Computed values

compound & symmetry & method & result \\
\hline
ZrWO$_{5}$ (zirconium tungsten oxide) & P4/nmm & r²SCAN+rVV10 & enthalpy of formation -2.80 eV atom⁻¹ \\
Ga$_{2}$TiS$_{5}$ (gallium titanium sulfide) & C2/m & r²SCAN+rVV10 & magnetic moment per atom 0.00 μB/atom \\
NaSrTiRuO$_{6}$ & I$\bar{4}$ & DFT-r2SCAN & enthalpy of formation -2.42 eV atom⁻¹ \\
thulium(II) telluride & Fm$\bar{3}$m & DFT-r2SCAN & shear modulus G 23.9 GPa; Young's modulus 65 GPa \\